Within WC, the tetragonal Nb₂ZrN(100) surface in P4/nmm (9.8 Å thin film) is found to have a theoretical band gap of 0.00 eV.
the monoclinic AgSbSe₃(100) surface in C2/m (13.6 Å thin film) was studied in DFT (LDA), where its theoretical band gap equals 0.00 eV.
Within optB88-vdW, the tetragonal InIr₂Hf(100) surface in I4/mmm (4.3 Å thin film) is found to have a theoretical band gap of 0.00 eV.
triclinic SnCd₂Se₃S in P1 was studied in DFT (LDA), where its theoretical band gap equals 0.74 eV.
monoclinic Rb₂H₂Te in C2/c was studied in DFT (LDA), where its theoretical band gap equals 2.73 eV.
Within mBEEF, the monoclinic HfIn₂SiO₇(010) surface in Cm (13.2 Å thin film) is found to have a theoretical band gap of 3.18 eV.
Within DFT-PBEsol, the tetragonal Cu₂Pd₅Hf(100) surface in I4/mmm (4.0 Å thin film) is found to have a theoretical band gap of 0.00 eV.
A thin (110)-oriented layer of AlCuNiTi (approximately 8 Å thick, with Pt on the outermost Al sites) was studied in HSEsol, where its theoretical band gap equals 0.00 eV.
the CsCl-type CuGd(110) surface (7.3 Å thin film) was studied in hybrid DFT (HSE06), where its theoretical band gap equals 0.00 eV.
Within hybrid DFT (HSE06), Rb2NbBr2I4 in C2/m (remark: doubtful: a missing or small moment may come from starting with too little spin, or none) is found to have a theoretical band gap of 0.00 eV.
the monoclinic Sc₇Y₃(010) surface in C2/m (9.4 Å thin film) was studied in HISS, where its theoretical band gap equals 0.00 eV.
Within DFT (LDA), the tetragonal AuPd₃(100) surface in I4/mmm (9.8 Å thin film) is found to have a theoretical band gap of 0.00 eV.